Computed values

1. wurtzite GaN in P63mc, Mn on Ga's site next to P on N's site, charge +1, spin 3/2, about Cs symmetry, nucleus: Ga with 4 N at 1.93 to 1.98 Å, 3.28 Å from the atom with the most spin, mean of 2 alike: PBEsol on HSE06 geometries ⁶⁹Ga nuclear quadrupole coupling eQV_zz/h 9.67 MHz, local spin population from Voronoi analysis 0.013 electrons